DFT results

A Ga atom (bonded to 4 O and 1 H; to 4 O without the defect; 1.78 Å from the defect) at an O vacancy holding two H (charge +2; as one H on metal and a hydroxyl; the missing O was bonded to 2 Ga and 1 Zn; nearest metals Ga at 1.8 Å, Ga at 1.9 Å, Zn at 2.1 Å, Ga at 2.5 Å and Ga at 3.7 Å) in amorphous In-Ga-Zn-O (In:Ga:Zn = 2:1:1) was studied in HSE06 on r2SCAN geometries (remark: such values missed their lab check; a learned potential made the glass), where its ⁷¹Ga C_Q equals 18.3 MHz.
the aqueous cleavage of the Si-N bond of Si(NHSiH3)2(NH2)-NH2 (a cluster model of silicon nitride) by water (3 further explicit waters, in pure water, associative path) was studied in ωB97M-V/SMD//B3LYP-D4 (remark: this method missed its lab check), where its complexation free energy at 25 °C (reactant complex minus separated reactants) equals 16.2 kJ/mol, its Gibbs free energy change at 25 °C from the separated reactants to transition state 1 (Si-O bond-forming step) equals 81.8 kJ/mol, its G(adduct intermediate) − G(separated reactants) at 25 °C equals -6.7 kJ/mol, its G(TS2) − G(separated reactants) for the Si–N bond-breaking step at 25 °C equals -3.2 kJ/mol and its ΔG of the product complex vs. separated reactants (25 °C) equals -35.5 kJ/mol.
substitutional N at the O site in amorphous InGaZnO₄ (at an O site originally bonded to Ga at 1.86 Å, Zn at 1.97 Å, In at 2.21 Å) was studied in r2SCAN (remark: a learned potential made the glass; not checked against measurements, and a related check on crystals missed; the RPA puts such levels lower in energy; one site in one model), where its E_c − ε(+/−) equals 0.54 eV.
Within HSE06 + Boltzmann transport with a constant relaxation time, LiTl (space group Pm-3m) (r2SCAN structure) (remark: the same calculation in r2SCAN missed its lab check on Hall coefficients for a constant mean free path) is found to have an ordinary Hall coefficient R_0 in the weak-field limit at 295 K (negative for electron-like carriers) of 0.005 ×10⁻¹⁰ m³/C.
The migration of a lattice Sc atom into a neighboring V_Sc site in Al₂Sc (space group No. 227) (3.27 Å jump with fractional vector 0.25, 0.25, 0.25) was studied in r2SCAN (remark: not checked against measurements), where its saddle-point energy relative to the initial state equals 0.94 eV.
Within r2SCAN ΔSCF on r2SCAN+rVV10 geometries, a C atom (bonded to 3 H and Al) of gaseous dichloro(methyl)aluminium (AlMeCl2) (isolated molecule) (remark: its lab check passed, but lacked some of these elements) is found to have a C 1s binding energy (referenced to the vacuum level, calibrated to one measured line) of 290.37 eV, a XPS chemical shift of C 1s vs. C bonded to 4 H in CH₄(g) of -0.47 eV, a C 1s XPS shift due to initial-state effects, relative to C with 4 bonded H neighbors in CH₄ vapor of 0.42 eV and a final-state effect on the C 1s core-electron binding energy shift from C bonded to 4 H in gaseous CH₄ of -0.89 eV.
Within r2SCAN + harmonic transition-state theory, migration of the H interstitial in Ag (space group No. 225) (no tunneling) (remark: this method missed its lab check on activation energies) is found to have a diffusion coefficient ratio D(²H)/D(¹H) at 100 °C of 1.13, a diffusion coefficient ratio D(²H)/D(¹H) at 400 °C of 0.83 and a diffusion coefficient ratio D(²H)/D(¹H) at 800 °C of 0.75.
Within RPBE//r2SCAN+rVV10, a neutral C atom on As's site in adsorbate-free GaAs(111)A in its (2×2) phase (1.66 nm² cell) (remark: r2SCAN+rVV10 missed its lab check; a carrier lies partly on the slab's underside) is found to have a segregation energy from the sixth atomic layer to the second atomic layer (a fourfold site) (negative if favourable) of -0.03 eV, a segregation energy from the sixth atomic layer to the second atomic layer (a threefold site) (negative if favourable) of 0.54 eV and a ΔE(6→4), negative when favorable of 0.14 eV.
gaseous CoCl2(AsH3) (name: (arsine)dichlorocobalt) was studied in binary-encounter-Bethe (BEB) theory on Hartree-Fock orbitals with an ωB97M-V threshold (remark: not checked against measurements; Hartree-Fock's electronic state may differ from DFT's), where its Maxwellian-averaged ionization rate coefficient at an electron temperature of 2 eV equals 2.9e-16 m³/s, its Maxwellian-averaged ionization rate coefficient at an electron temperature of 3 eV equals 2.6e-15 m³/s, its Maxwellian-averaged ionization rate coefficient at an electron temperature of 5 eV equals 1.8e-14 m³/s and its Maxwellian-averaged ionization rate coefficient at an electron temperature of 10 eV equals 9.7e-14 m³/s.
Within RPBE-D3//r2SCAN+rVV10, Ga(acac)3 adsorbed on α-cristobalite SiO2(101) with 4.9 single silanols per nm² (coverage 0.61 per nm², intact) (remark: the same calculation in r2SCAN+rVV10 missed its lab check) is found to have an adsorption energy (negative if bound) of -1.18 eV.
La-doped tetragonal (P42/nmc) ZrO₂ with La on 6.25% of cation sites and compensating vacancies on 1.56% of O sites (clamped to the polar phase's (001) plane at 0% biaxial strain, in its own lowest orientation, one quasi-random Zr30La2O63 cell) was studied in r2SCAN (remark: not checked against measurements), where its shortest edge length of the pseudo-cubic unit cell equals 5.099 Å, its second-longest pseudocubic lattice parameter equals 5.132 Å and its maximum pseudocubic lattice parameter equals 5.317 Å.
Within ωB97M-V//ωB97X-D3(BJ), the gas-phase F-loss channel [WOF₄(AsH₃)]⁺ → [WOF₃(AsH₃)]⁺ + F (remark: not checked against measurements) is found to have a 0 K dissociation energy of 2.98 eV.
an isolated slab with 8 metal-atom layers built from bulk ferroelectric Pca21 HfO₂ in the (101) orientation (polar axis c, with 2 × (O replaced by 2 F) on each face per 36 Å² cell) was studied in r2SCAN+rVV10 (remark: not checked against measurements; it may have no barrier to the lower form; only metastable), where its (d_1,2 − d_bulk)/d_bulk for cation planes numbered from the +P face equals 0.8 %, its (d_2,3 − d_bulk)/d_bulk for cation planes numbered from the +P face equals -0.1 %, its (d_3,4 − d_bulk)/d_bulk for cation planes numbered from the +P face equals 0.1 %, its (d_4,5 − d_bulk)/d_bulk for cation planes numbered from the +P face equals 3.1 %, its (d_5,6 − d_bulk)/d_bulk for cation planes numbered from the +P face equals -0.3 % and its (d_6,7 − d_bulk)/d_bulk for cation planes numbered from the +P face equals 4.3 %.
A Ga atom (bonded to 4 O; 3.36 Å from the defect) at interstitial H (charge +1; as a hydroxyl; nearest metals Zn at 2.6 Å, Ga at 2.7 Å, Zn at 2.8 Å, Zn at 2.8 Å and In at 2.9 Å) in amorphous In-Ga-Zn-O (In:Ga:Zn = 5:1:6) was studied in LAK on r2SCAN geometries (remark: such values missed their lab check; a learned potential made the glass), where its ⁷¹Ga C_Q equals -17.4 MHz.
A surface Al atom (bonded to 6 O, and to Al of the adsorbate; 3.1 Å below the adsorbate-free surface's top heavy atom) beside the adsorbed product of the step O-H* + (O)2AlCl* → (O)3Al* + HCl (earlier: AlCl3 monomer binds at O-H and loses Cl as HCl, then the grafted group loses Cl as HCl to another O-H) on hydroxylated α-Al₂O₃(0001) slab carrying 15.3 bridging OH groups per square nanometer of surface (coverage 0.73 per nm²) was studied in r2SCAN+rVV10 (remark: the product may have lower forms), where its shortest Al–O bond length equals 1.87 Å, its d_max(Al–O) equals 1.92 Å and its Al–Al_ads bond length equals 2.68 Å.
Within HSE06, Cu on Si's site in Si2N2O (space group Cmc21) (charge +1, spin 2, about C1 symmetry, nucleus: Si with 1 O at 1.61 Å and 3 N at 1.71 to 1.74 Å, 3.19 Å from the atom with the most spin) (remark: the isotropic part lacks core polarization) is found to have a ²⁹Si A-tensor principal component of least magnitude of 7.79 MHz, an intermediate-magnitude principal value of the ²⁹Si hyperfine tensor of 8.04 MHz and a largest-magnitude principal component of A(²⁹Si) of 8.29 MHz.